Crystal	Symmetry	Case	Functional	Result
Ba2AuAg3Sn4	P-4m2	In substituting for Au, 1 in 4	r²SCAN	electronic density of states near the Fermi level (within about 0.4 eV) 0.434 states/eV per atom
Y2IrNi3	No. 166	Co at the Ir position (Co_Ir), substituted fraction x = 1/4	PBEsol	electronic density of states near the Fermi level (within about 0.4 eV) 0.849 states/eV per atom; degree of spin polarisation around EF -3.12 %; net spin magnetic moment per cell 0.515 μ_B; max. atomic spin moment ms 0.241 μ_B
BeNi2Si	No. 123	neutral vacant Si site (Va_Si), 32 atoms per supercell	PBEsol	electronic density of states near the Fermi level (within about 0.4 eV) 0.496 states/eV per atom
Mg14CuAl	No. 187	neutral antisite Al on the Mg sublattice (Al_Mg) (next to 12 Mg), 48 atoms per supercell	PBEsol	electronic density of states near the Fermi level (within about 0.4 eV) 0.364 states/eV per atom
BaCa2Mg	C2/m	Cs substituting for Ba, 1 in 8	HSEsol	electronic density of states near the Fermi level (within about 0.4 eV) 0.912 states/eV per atom
La3Pt9ZnB2	No. 164	N at the B position (N_B), substituted fraction x = 1/4	PBEsol	electronic density of states near the Fermi level (within about 0.4 eV) 0.257 states/eV per atom
Nb2MoS6	-	sheet	GFN1-xTB (tight binding)	electronic density of states near the Fermi level (within about 0.4 eV) 0.853 states/eV per atom
Ru3Rh	P-6m2	Co substituting for Rh (site 2 of 2), 11.1% Co	r2SCAN+rVV10	electronic density of states near the Fermi level (within about 0.4 eV) 0.888 states/eV per atom; degree of spin polarisation around EF 1.25 %; max. atomic spin moment ms 1.850 μ_B
HfTa2Nb3N6	No. 187	neutral antisite Hf on the Ta sublattice (Hf_Ta), 48 atoms per supercell	GAM	electronic density of states near the Fermi level (within about 0.4 eV) 0.243 states/eV per atom
W (tungsten)	No. 229	-	SOGGA11	electronic density of states near the Fermi level (within about 0.4 eV) 0.471 states/eV per atom
RuIr2Co	No. 119	-	r²SCAN	electronic density of states near the Fermi level (within about 0.4 eV) 1.183 states/eV per atom
WRh3	No. 194	Na at the W position (Na_W), substituted fraction x = 1/6	r²SCAN	electronic density of states near the Fermi level (within about 0.4 eV) 0.705 states/eV per atom
Ba2CaAu	No. 160	Rb at the Ba position (Rb_Ba) (12-fold site), 25% Rb doping	vdW-DF-C09	electronic density of states near the Fermi level (within about 0.4 eV) 0.777 states/eV per atom
ZrTiNi4	No. 65	-	r²SCAN	electronic density of states near the Fermi level (within about 0.4 eV) 0.851 states/eV per atom; enthalpy of mixing ΔH_mix from the I4/mmm end members TiNi2 and ZrNi2 22.59 meV per atom
Au6In3Sb2	P21/c	-	PBEsol	electronic density of states near the Fermi level (within about 0.4 eV) 0.334 states/eV per atom
Sr5Ag2In	Fmmm	La substituting for Sr (9-fold site), 1 in 20	r²SCAN	electronic density of states near the Fermi level (within about 0.4 eV) 0.787 states/eV per atom